{"compound": "hafnium oxide HfO2", "space_group": "No. 29", "system": "Zr_Hf–Ta_Hf complex, charge -1, spin 1, about C1 symmetry, nucleus: O with 2 Hf at 2.11 to 2.15 Å, 1 Ta at 2.18 Å and 1 Zr at 2.24 Å, 2.18 Å from the atom with the most spin", "method": "r2SCAN on HSE06 geometries", "remark": "the electron may be partly the host's own; in a test radical the isotropic part was over 25% off the all-electron value", "isotropic ¹⁷O hyperfine coupling a [MHz]": -3.20, "axial ¹⁷O hyperfine coupling b (A∥ = a + 2b) [MHz]": 2.04}
{"compound": "monoclinic ZrO2", "space_group": "P21/c", "system": "La on Zr's site next to Ti on Zr's site, charge 0, spin 1/2, about C1 symmetry, nucleus: O with 3 Zr at 2.05 to 2.18 Å, 2.71 Å from the atom with the most spin", "method": "PBEsol on HSE06 geometries", "remark": "a lower, rearranged state exists", "isotropic ¹⁷O hyperfine coupling a [MHz]": -2.22, "axial ¹⁷O hyperfine coupling b (A∥ = a + 2b) [MHz]": -4.94, "quadrupole coupling eQVzz/h of ¹⁷O [MHz]": -0.47, "net spin on the atom (in its Voronoi cell) [electrons]": 0.031}
{"compound": "α-Al2O3", "system": "Cu_i–N_O complex, charge +2, spin 1, about C1 symmetry, nucleus: O with 4 Al at 1.90 to 2.08 Å and 1 Cu at 2.01 Å, 2.01 Å from the atom with the most spin", "method": "PBEsol on HSE06 geometries", "isotropic ¹⁷O hyperfine coupling a [MHz]": -9.01, "axial ¹⁷O hyperfine coupling b (A∥ = a + 2b) [MHz]": -5.60, "quadrupole coupling eQVzz/h of ¹⁷O [MHz]": 2.06, "net spin on the atom (in its Voronoi cell) [electrons]": 0.058}
{"compound": "beta-Ga2O3", "space_group": "C2/m", "system": "Ti on Ga's site, charge 0, spin 1/2, on the Ga site with 6 O at a mean 2.00 Å, about Cs symmetry, nucleus: O with 2 Ga at 1.84 Å and 1 Ti at 1.96 Å, 1.96 Å from the atom with the most spin", "method": "DFT-HSE06", "isotropic ¹⁷O hyperfine coupling a [MHz]": 3.95, "axial ¹⁷O hyperfine coupling b (A∥ = a + 2b) [MHz]": 0.61, "quadrupole coupling eQVzz/h of ¹⁷O [MHz]": 5.14, "field-gradient asymmetry η": 0.53, "net spin on the atom (in its Voronoi cell) [electrons]": -0.004, "net s spin on the atom (in its PAW sphere) [electrons]": -0.001}
{"compound": "hafnium zirconium oxide HfZrO4", "space_group": "No. 7", "system": "Ti_Hf–F_O complex, polar orthorhombic phase, Hf and Zr in alternate (001) planes, charge 0, spin 1/2, on the O site with 2 Hf and 1 Zr at a mean 2.11 Å, about C1 symmetry, nucleus: O with 1 Ti at 2.10 Å, 2 Zr at 2.12 to 2.25 Å and 1 Hf at 2.21 Å, 2.1 Å from the atom with the most spin", "method": "r2SCAN on HSE06 geometries", "remark": "in a test radical the isotropic part was over 25% off the all-electron value", "isotropic ¹⁷O hyperfine coupling a [MHz]": 0.35, "axial ¹⁷O hyperfine coupling b (A∥ = a + 2b) [MHz]": -2.21}